Computed values

SSeSi [C2/m], ε_biax = -3% in the (001) plane by r2SCAN+D3(BJ) → energy relative to the unstrained cell 11.54 meV/atom, mean in-plane stress, positive in tension -2.491 GPa
Mg2Cu3S4Te [R3m], +1.5% uniaxial strain along [0001] by PET-OMat-S (machine-learned potential) → energy relative to the unstrained cell 1.197 meV/atom, uniaxial stress, positive in tension 1.178 GPa
InGaTe2 [P3m1], +2.4% biaxial strain in the (0001) plane, other dimensions held by r2SCAN+D3(BJ) → energy relative to the unstrained cell 9.454 meV/atom, mean in-plane stress, positive in tension 1.806 GPa
LiO6Sc2Ta [R3], ε_biax = +2.25% in the (0001) plane by MACE-MPA-0 (machine-learned potential) → energy relative to the unstrained cell 10.39 meV/atom, mean in-plane stress, positive in tension 6.066 GPa
AlLu [Pm-3m], +0.8% [001] uniaxial strain by SevenNet-l3i5 (machine-learned potential) → energy relative to the unstrained cell 0.034 meV/atom, uniaxial stress, positive in tension 0.049 GPa
MoSTe [R3m], +2% biaxial strain in the (0001) plane by PET-OMAD-S+D3(BJ) (machine-learned potential) → energy relative to the unstrained cell 12.07 meV/atom, mean in-plane stress, positive in tension 4.907 GPa
α-Ge3N4, +2.4% [11-20] uniaxial strain by MACE-MPA-0+D3(BJ) (machine-learned potential) → energy relative to the unstrained cell 4.734 meV/atom, uniaxial stress, positive in tension 5.090 GPa
ordered Cd0.2Zn0.8Se0.4Te0.6 [R3m], +2% axial strain along [1-100] at fixed cross-section by DFT-PBEsol → energy relative to the unstrained cell 2.726 meV/atom, uniaxial stress, positive in tension 1.608 GPa
chalcopyrite As2GeZn, ε_biax = +1.2% in the (001) plane by DFT-r2SCAN → energy relative to the unstrained cell 2.237 meV/atom, mean in-plane stress, positive in tension 1.303 GPa
ordered Sn0.5Ge3.5C [I-4m2], ε_biax = +2% in the (100) plane by DFT-HSE06 (remark: doubtful: the cells may differ in a second way, such as a distortion that only some of them made, so their differences needn't come from the stated change) → energy relative to the unstrained cell 5.766 meV/atom, mean in-plane stress, positive in tension 3.116 GPa
TiSn3S3Se5 [P3m1], +1.6% uniaxial strain along [1-100] by optPBE-vdW → energy relative to the unstrained cell 1.555 meV/atom, uniaxial stress, positive in tension 1.377 GPa
InScSe3Zn [Cmcm], ε_biax = +2% in the (010) plane by DFT-PBEsol → energy relative to the unstrained cell 4.898 meV/atom, mean in-plane stress, positive in tension 1.632 GPa
Ba6S2Se3Te [C2/m], ε_biax = -3% in the (001) plane by DFT-PBEsol → energy relative to the unstrained cell 17.08 meV/atom, mean in-plane stress, positive in tension -2.720 GPa
ZrGeO4 [I41/a], +4.5% biaxial strain in the (001) plane by rigid-ion Morse (force field) → energy relative to the unstrained cell 68.42 meV/atom, mean in-plane stress, positive in tension 20.32 GPa
B2 CoGa [Pm-3m], +1% uniaxial strain along [001] by LAK → energy relative to the unstrained cell 0.480 meV/atom, uniaxial stress, positive in tension 0.855 GPa
B2CdO4 [Cccm], +1.6% axial strain along [100] at fixed cross-section by r2SCAN+D3(BJ)-ATM → energy relative to the unstrained cell 3.605 meV/atom, uniaxial stress, positive in tension 7.709 GPa
AlN3ScY [P3m1], +2.4% axial strain along [1-100] at fixed cross-section by LAK → energy relative to the unstrained cell 7.240 meV/atom, uniaxial stress, positive in tension 8.058 GPa
ordered Mg0.5Zn0.5O [Pmmn], ε_biax = -0.75% in the (100) plane by DFT-r2SCAN → energy relative to the unstrained cell 1.304 meV/atom, mean in-plane stress, positive in tension -2.823 GPa
O4ScTa [C2/c], biaxially strained by -3.6% in the (001) plane, cell otherwise fixed by PET-OMat-S+D3(BJ) (machine-learned potential) → energy relative to the unstrained cell 37.12 meV/atom, mean in-plane stress, positive in tension -16.49 GPa
Au2F8Mg [C2/m], biaxially strained by -4.5% in the (001) plane, cell otherwise fixed by rVV10 → energy relative to the unstrained cell 30.23 meV/atom, mean in-plane stress, positive in tension -8.829 GPa
AlB2N3 [I-4m2], ε_biax = +0.5% in the (001) plane by DFT-PBEsol → energy relative to the unstrained cell 0.624 meV/atom, mean in-plane stress, positive in tension 3.007 GPa
ZrTiTe4 [P2/m], +3.6% shear strain between [010] and [100] by DFT (LDA) → energy relative to the unstrained cell 2.370 meV/atom, shear stress 0.760 GPa
BaSrAsI [R3m], -1.6% biaxial strain in the (11-20) plane by vdW-DF2 → energy relative to the unstrained cell 3.498 meV/atom, mean in-plane stress, positive in tension -0.831 GPa
Ag2NiO4Pd [P2/m], ε_biax = -1% in the (001) plane by DFT-r2SCAN → energy relative to the unstrained cell 1.434 meV/atom, mean in-plane stress, positive in tension -1.844 GPa
Cs2S3Si [C2/m], -2.25% [010] uniaxial strain by DFT-r2SCAN → energy relative to the unstrained cell 1.878 meV/atom, uniaxial stress, positive in tension -0.820 GPa
C2SiTi [R3m], -0.5% [0001] uniaxial strain by rSCAN → energy relative to the unstrained cell 0.349 meV/atom, uniaxial stress, positive in tension -1.764 GPa
B11 CuTi, ε_biax = +2.4% in the (100) plane by PET-OMAD-S (machine-learned potential) → energy relative to the unstrained cell 7.414 meV/atom, mean in-plane stress, positive in tension 3.492 GPa
PdPtS8Sn2 [P-1], biaxially strained by +3.6% in the (100) plane, cell otherwise fixed by rVV10 → energy relative to the unstrained cell 28.28 meV/atom, mean in-plane stress, positive in tension 5.438 GPa
cubic NNi4, ε_biax = +1.2% in the (001) plane by MS-B86bl → energy relative to the unstrained cell 3.598 meV/atom, mean in-plane stress, positive in tension 4.703 GPa
CN2O2Y2 [P-3m1], +6.75% shear deformation between [11-20] and [1-100] by DFT-PBEsol → energy relative to the unstrained cell 9.362 meV/atom, shear stress 3.223 GPa
MgTe [R-3m], -3% uniaxial strain along [11-20], other dimensions held by r2SCAN+D3(BJ) → energy relative to the unstrained cell 5.499 meV/atom, uniaxial stress, positive in tension -1.814 GPa
InSn [P4/mmm], +2% axial strain along [100] at fixed cross-section by SevenNet-0 (machine-learned potential) → energy relative to the unstrained cell 1.500 meV/atom, uniaxial stress, positive in tension 0.852 GPa